Computed values

amorphous SiO2 (OH/Si = 1/6, modeled as Si36O75H6), one CO2 molecule / rev-vdW-DF2 on r2SCAN+rVV10 geometries (remark: not checked against measurements; the glass is a bond-switching model) / solution energy at the lowest site (from the free gas, negative if bound, median over 5 cells): -0.39 eV
glassy Al2SiO5, one N2 molecule / rev-vdW-DF2 on r2SCAN+rVV10 geometries (remark: not checked against measurements; a learned potential made the glass; in some cells counted from a lower form of the glass) / solution energy at the lowest site (from the free gas, negative if bound, median over 5 cells): 0.22 eV
densified glassy SiO2, one N2 molecule / PBE0-D3(BJ) on r2SCAN+rVV10 geometries (remark: not checked against measurements; the glass is a bond-switching model) / solution energy at the lowest site (from the free gas, negative if bound, median over 5 cells): 0.06 eV
amorphous carbon-doped silicon oxide (SiCOH) with a methyl/Si molar ratio of one third (represented by Si30C10O55H30), one N2 molecule / PBE0-D3(BJ) on r2SCAN+rVV10 geometries (remark: not checked against measurements; the glass is a bond-switching model; in some cells a structure isn't fully relaxed) / solution energy at the lowest site (from the free gas, negative if bound, median over 5 cells): -0.23 eV
glassy Al3O3N, one He atom / rev-vdW-DF2 on r2SCAN+rVV10 geometries (remark: not checked against measurements; a learned potential made the glass) / solution energy at the lowest site (from the free gas, negative if bound, median over 5 cells): 0.40 eV
a-SiN:H ([H] = 20 at.%, cell composition Si44N62H26), one triplet O2 molecule / r2SCAN on r2SCAN+rVV10 geometries (remark: not checked against measurements; the glass is a bond-switching model; the search can miss sites where the gas takes an electron or reacts) / solution energy at the lowest site (from the free gas, negative if bound, median over 5 cells): 0.21 eV
a-Si:H with 10 at.% H (H12Si108 model), one HF molecule / r2SCAN on r2SCAN+rVV10 geometries (remark: not checked against measurements; a learned potential made the glass; for the intact gas, which may also react with the glass) / solution energy at the lowest site (from the free gas, negative if bound, median over 5 cells): -0.21 eV
OSG network (SiCOH) of composition Si27C18O45H54 with 1.5 silicon atoms per CH3 group, one CH4 molecule / PBE0-D3(BJ) on r2SCAN+rVV10 geometries (remark: not checked against measurements; the glass is a bond-switching model) / solution energy at the lowest site (from the free gas, negative if bound, median over 5 cells): -0.25 eV
BPSG oxide with atomic ratios B/Si = 3/14 and P/Si = 2/14 (simulation cell Si28B6P4O75), one CO molecule / PBE0-D3(BJ) on r2SCAN+rVV10 geometries (remark: not checked against measurements; the glass is a bond-switching model) / solution energy at the lowest site (from the free gas, negative if bound, median over 5 cells): -0.27 eV
fluorinated silica glass (SiOF) at 7 at.% F (simulated as Si36F8O68), one He atom / rev-vdW-DF2 on r2SCAN+rVV10 geometries (remark: not checked against measurements; the glass is a bond-switching model) / solution energy at the lowest site (from the free gas, negative if bound, median over 5 cells): -0.06 eV
glassy ZrO2, one Kr atom / r2SCAN on r2SCAN+rVV10 geometries (remark: not checked against measurements; a learned potential made the glass) / solution energy at the lowest site (from the free gas, negative if bound, median over 5 cells): 2.34 eV
glassy Si2N2O, one H2O molecule / rev-vdW-DF2 on r2SCAN+rVV10 geometries (remark: not checked against measurements; a learned potential made the glass; for the intact gas, which may also react with the glass) / solution energy at the lowest site (from the free gas, negative if bound, median over 5 cells): -0.58 eV
hydrogenated amorphous carbon (a-C:H) with 36% H (modelled as C96H54), one H2O molecule / r2SCAN+rVV10 (remark: not checked against measurements; the glass is a bond-switching model; for the intact gas, which may also react with the glass) / solution energy at the lowest site (from the free gas, negative if bound, median over 5 cells): -0.55 eV / solution energy at the lowest site with zero-point energy (from the free gas, negative if bound, median over 5 cells): -0.51 eV
amorphous sp²-bonded BN, one Cl2 molecule / r2SCAN on r2SCAN+rVV10 geometries (remark: not checked against measurements; the glass is a bond-switching model; for the intact gas, which may also react with the glass) / solution energy at the lowest site (from the free gas, negative if bound, median over 5 cells): -0.03 eV
amorphous SiC:H with a hydrogen content of 42 at.% (simulation cell Si40C44H60), one HF molecule / r2SCAN+rVV10 (remark: not checked against measurements; the glass is a bond-switching model) / solution energy at the lowest site (from the free gas, negative if bound, median over 5 cells): -0.45 eV / solution energy at the lowest site with zero-point energy (from the free gas, negative if bound, median over 5 cells): -0.40 eV
hydrogenated amorphous silicon carbonitride (SiCN:H) with 21% H (modelled as Si46N32C26H28), one CO molecule / rev-vdW-DF2 on r2SCAN+rVV10 geometries (remark: not checked against measurements; the glass is a bond-switching model; for the intact gas, which may also react with the glass; in some cells counted from a lower form of the glass) / solution energy at the lowest site (from the free gas, negative if bound, median over 5 cells): -0.31 eV
glassy Si4O5N2, one CO molecule / r2SCAN+rVV10 (remark: not checked against measurements; a learned potential made the glass; for the intact gas, which may also react with the glass; in some cells a lower site may be missing) / solution energy at the lowest site (from the free gas, negative if bound, median over 5 cells): -0.19 eV / solution energy at the lowest site with zero-point energy (from the free gas, negative if bound, median over 5 cells): -0.15 eV
Si40O70 model of amorphous SiOₓ with x = 1.75, one Ar atom / rev-vdW-DF2 on r2SCAN+rVV10 geometries (remark: not checked against measurements; the glass is a bond-switching model) / solution energy at the lowest site (from the free gas, negative if bound, median over 5 cells): -0.25 eV
amorphous Ta2O5, one H2O molecule / r2SCAN on r2SCAN+rVV10 geometries (remark: not checked against measurements; a learned potential made the glass; for the intact gas, which may also react with the glass) / solution energy at the lowest site (from the free gas, negative if bound, median over 5 cells): -0.82 eV
non-crystalline SiBCN with 8 atom % H (represented by Si28B24N54C8H10), one CH4 molecule / r2SCAN on r2SCAN+rVV10 geometries (remark: not checked against measurements; the glass is a bond-switching model; for the intact gas, which may also react with the glass; in some cells counted from a lower form of the glass) / solution energy at the lowest site (from the free gas, negative if bound, median over 5 cells): -0.10 eV
glassy HfO2, one Kr atom / r2SCAN on r2SCAN+rVV10 geometries (remark: not checked against measurements; a learned potential made the glass) / solution energy at the lowest site (from the free gas, negative if bound, median over 5 cells): 2.66 eV
phosphosilicate glass with one P to eight Si (modelled as Si32P4O74), one Kr atom / rev-vdW-DF2 on r2SCAN+rVV10 geometries (remark: not checked against measurements; the glass is a bond-switching model) / solution energy at the lowest site (from the free gas, negative if bound, median over 5 cells): -0.21 eV
glassy Al2O3, one Kr atom / PBE0-D3(BJ) on r2SCAN+rVV10 geometries (remark: not checked against measurements; a learned potential made the glass) / solution energy at the lowest site (from the free gas, negative if bound, median over 5 cells): 1.60 eV
glassy AlN, one Ne atom / r2SCAN on r2SCAN+rVV10 geometries (remark: not checked against measurements; a learned potential made the glass; in some cells counted from a lower form of the glass) / solution energy at the lowest site (from the free gas, negative if bound, median over 5 cells): 1.17 eV